Simulation summary

Within r2SCAN, Ga5SiTe4 [I4/m, tetragonal] is found to have a formation energy of -0.11 eV atom⁻¹.

SrCuO2 [Cmmm, orthorhombic] was studied in SevenNet-l3i5 (machine-learned potential), where its formation energy equals -1.66 eV atom⁻¹.

Ga7AsSb6 [I-4m2, tetragonal] was studied in HSE06, where its formation energy equals -0.27 eV atom⁻¹.

Within r2SCAN, PbHg3Te4 [P-43m, cubic] is found to have a formation energy of -0.17 eV atom⁻¹.